Calculated properties

Within PBE, BaCa4Mg4In (space group P4/m) is found to have a density of 2.60 g/cm³, an energy above competing phases of 36 meV/atom, a cohesive energy of 1.94 eV/atom and a states at Fermi level of 0.79 per eV per atom.